First-principles data

Task: estimate the DFT-PBEsol result for ZnAgMgSr (R3m).
Answer: theoretical band gap Eg 0.00 eV

Task: estimate the r2SCAN+SOC result for IrTi3Zr2 (R-3m).
Answer: theoretical band gap Eg 0.00 eV

Q: What does PBEsol+D3(BJ)+SOC give for Ba2SrIn (P4mm)?
A: The theoretical band gap Eg is 0.00 eV.

Q: What does DD-r2SCANH give for Ba2MgBi2 (Cmc21)?
A: The theoretical band gap Eg is 1.20 eV.

Q: What does DFT-r2SCAN give for RhMo7 (P4/mmm)?
A: The theoretical band gap Eg is 0.00 eV.

Task: estimate the GW (G0W0@r2SCAN) result for SrLi2S2 (P-3m1).
Answer: theoretical band gap Eg 5.13 eV

Q: What does DFT-HSE06 give for Cu4RuNb (F-43m)?
A: The theoretical band gap Eg is 0.00 eV.

Q: What does DFT-r2SCAN give for K2YO6Br (Fm-3m) (remark: doubtful: two programs disagree under PBEsol)?
A: The theoretical band gap Eg is 1.29 eV.

Task: estimate the TASK result for PbBrI (P2_1/m).
Answer: theoretical band gap Eg 3.96 eV

Q: What does LDA+U give for Cu2MgGeSe4 (I-42m) (ε_[001] = +1.5%, uniaxial)?
A: The theoretical band gap Eg is 0.32 eV.

Q: What does optB88-vdW give for NaBaAgGeSe4 (I-4) (on the lattice of NaBaAgSnSe4)?
A: The theoretical band gap Eg is 0.91 eV.

Task: estimate the DFT-HSE06 result for Al2CuRh (P6_3mc).
Answer: theoretical band gap Eg 0.00 eV